Computed values

Ti6Sc2Co2Sr15O35 (P-1) / r2SCAN (remark: the magnetic order is undecided) / magnetic moment 0.07 μB/atom